DFT results

| Crystal | Method | Result |
|---|---|---|
| Sn_Si at the a-Ti$_{0.50}$Si$_{0.50}$/Si contact (plane 4, site 6, 4 Si neighbours, wide sample 6) | a tunnelling model on r2SCAN (VASP, relaxed) | log10 of the contact resistivity in Ω cm² -9.16 |
| O adlayer on a monolayer Tc film on the Ir(111) substrate | r2SCAN (VASP) | O adsorption energy at 1/4 ML -3.71 eV; O adsorption energy from 1/4 to 1/2 ML -3.47 eV; O adsorption energy from 1/2 to 1 ML -3.09 eV; change in work function at 1/4 ML 0.21 eV; upright O vibration at 1/4 ML 512 cm⁻¹ |
| interstitial B in the amorphous film of an a-Ti$_{0.50}$(Si,Ge)0.50/Si$_{0.5}$Ge$_{0.5}$ contact (site 3, 3 Ti, 4 Ge and 1 Si neighbors, sample 16) | r²SCAN | volume added by the dopant 9.91 Å³; energy left once the dopant is taken out 0.00067 eV; volume change left once the dopant is taken out, in size 0.25 Å³ |
| O$_{2}$ on Be(0001) precovered with 1/2 ML O under +10% strain | BEEF-vdW (VASP) | O2 dissociation barrier 0.00 eV; O2 dissociative adsorption energy -10.7 eV; work function before O2 arrives 3.72 eV |
| oxygen on a monolayer of Pt on Ir on Pt(111) at +2.5% strain | BEEF-vdW (Quantum ESPRESSO) | O adsorption energy at 1/4 ML -1.12 eV; O adsorption energy from 1/4 to 1/2 ML -0.778 eV; O adsorption energy from 1/2 to 1 ML -0.0848 eV; upright O vibration at 1/4 ML 371 cm⁻¹ |
| P hopping along C(for Si³⁺)-O-Si⁴⁺ at a Si(110)/SiO2 interface, model A (across 19: Si-O-Si 143°) | PET-MAD (a learned potential) | energy change in the hop 1.38 eV; migration barrier 1.87 eV |
| C-doped Cu Σ11(113) GB (interstitial site 2 plus loose substitutional site, 4× cell) | PET-MAD (a learned potential) | segregation energy per defect -0.671 eV; boundary energy -0.164 J/m²; excess volume 0.451 Å |
| (10-14) grain boundary in Ru with O in hole 1 and O in hole 2 and C in hole 3 | PET-MAD (a learned potential) | segregation energy per defect -1.16 eV; boundary energy -0.452 J/m²; excess volume 0.906 Å |